{"formula": "Si(100)-(2×1), with one H on each dimer atom", "case": "etch step (*Si)2(*SiH)SiH + F(g) → (*Si)2(*SiH)Si• + HF(g) (F• taking H), 1.18 nm² cell", "xc": "RPBE//r²SCAN+rVV10", "remark": "r2SCAN+rVV10 missed its lab check on barriers; no saddle was found; semilocal DFT tends to lower or remove radicals' barriers", "overall activation energy with desorption included, taken as the largest climb from any state to a later one [eV]": 0.00}
{"formula": "Ru(0001) with 1.0 Cl/nm² on the terrace", "case": "etch step *RuO + *Cl → RuOCl(g) (the Ru is an adatom, and takes Cl from the terrace), 1.01 nm² cell", "xc": "r²SCAN+rVV10", "remark": "not checked against measurements; a higher saddle may lie on the way; a structure isn't fully relaxed; the open-shell product is less sure", "overall activation energy with desorption included, taken as the largest climb from any state to a later one [eV]": 5.58}
{"formula": "α-cristobalite SiO2(101) with 4.9 single silanols per nm²", "case": "etch step (*O)3SiH + HF(g) + H2O(g) → (*O)2SiHF + *OH + H2O(g) (HF breaking the Si-O back bond, with H2O as the proton's relay), 1.63 nm² cell", "xc": "HSE06-D3(BJ)//r²SCAN+rVV10", "remark": "r2SCAN+rVV10 missed its lab check on barriers; a better way to the gas may need less", "effective barrier (largest energy rise from an earlier to a later state along the pathway, including desorption) [eV]": 1.38}
{"formula": "inward H diffusion at Cu(110)", "case": "1.8 H atoms/nm², from its most stable site on the surface to that up to 2.15 Å deep", "xc": "r²SCAN+rVV10 on rescaled rev-vdW-DF2 geometries", "overall activation barrier Ea (not ZPE-corrected) [eV]": 0.99}
{"formula": "inward H diffusion at Rh(111)", "case": "1.8 H atoms/nm², from its most stable site up to 2.15 Å deep to that 2.15 to 4.3 Å deep", "xc": "r²SCAN+rVV10 on rescaled rev-vdW-DF2 geometries", "remark": "the slab may have a lower magnetic state", "overall activation barrier Ea (not ZPE-corrected) [eV]": 0.61}
{"formula": "outward migration of oxygen at the Al/Rh-terminated (110) surface of RhAl", "case": "the most weakly bound atom of an adsorbed layer of 5.3 O atoms/nm² (4 per cell), with the others left on the surface, from its most stable site 2.15 to 4.3 Å deep to that up to 2.15 Å deep", "xc": "rev-vdW-DF2", "remark": "not checked against measurements", "overall activation barrier Ea (not ZPE-corrected) [eV]": 0.31, "ΔE_ZPE (transition state minus initial state) [eV]": -0.02, "prefactor of the rate constant at 300 °C [s⁻¹]": 7.7e+12}
{"formula": "Pt(111) with 0.9 Cl/nm² on the terrace", "case": "etch step *PtCl3 + *Cl → PtCl4(g) (the Pt is an adatom, and takes Cl from the terrace), 1.07 nm² cell", "xc": "RPBE//r²SCAN+rVV10", "remark": "not checked against measurements; its electronic state is in doubt; the open-shell product is less sure", "overall activation energy with desorption included, taken as the largest climb from any state to a later one [eV]": 2.34}
{"formula": "outward diffusion of F at the Si-terminated NiSi2(111) surface", "case": "2.0 F atoms/nm², from its most stable site up to 2.58 Å deep to that on the surface", "xc": "rev-vdW-DF2", "remark": "not checked against measurements; a whole plane shifted sideways, so it may depend on the slab's size; a lower route may have been missed", "overall activation barrier Ea (not ZPE-corrected) [eV]": 0.75, "ΔE_ZPE (transition state minus initial state) [eV]": -0.01, "prefactor of the rate constant at 300 °C [s⁻¹]": 4.9e+12}
{"formula": "hydroxyl-terminated monoclinic-phase ZrO2(-111) carrying 4.5 bridging OH groups per nm²", "case": "etch step *Zr + *OH + HCl(g) + H2O(g) → *Zr-Cl + H2O(g) + H2O(g) (HCl turning OH into H2O, with H2O as the proton's relay), 1.33 nm² cell", "xc": "RPBE//r²SCAN+rVV10", "remark": "not checked against measurements; a better way to the gas may need less; no saddle was found", "overall activation energy with desorption included, taken as the largest climb from any state to a later one [eV]": 1.08}
{"formula": "inward B diffusion at Mo(110)", "case": "1.8 B atoms/nm², from its most stable site up to 2.15 Å deep to that 2.15 to 4.3 Å deep", "xc": "r²SCAN+rVV10 on rescaled rev-vdW-DF2 geometries", "remark": "not checked against measurements", "overall activation barrier Ea (not ZPE-corrected) [eV]": 1.98}
{"formula": "H in-diffusion at Al/Ni-terminated NiAl(110)", "case": "1.4 H atoms/nm², from its most stable site on the surface to that up to 2.15 Å deep", "xc": "BEEF-vdW on rescaled rev-vdW-DF2 geometries", "remark": "not checked against measurements", "overall activation barrier Ea (not ZPE-corrected) [eV]": 1.27}
{"formula": "hydroxyl-terminated m-HfO2(-111) with 2.3 terminal and 2.3 bridging OH groups per nm²", "case": "etch step *Hf + *OH + HCl(g) → *Hf-Cl + H2O(g) (HCl turning OH into H2O), 1.31 nm² cell", "xc": "ωB97M-V//r²SCAN+rVV10", "remark": "not checked against measurements; a barrierless path may exist; a better way to the gas may need less; a lower path may exist; other bonds change too", "overall activation energy with desorption included, taken as the largest climb from any state to a later one [eV]": 3.15}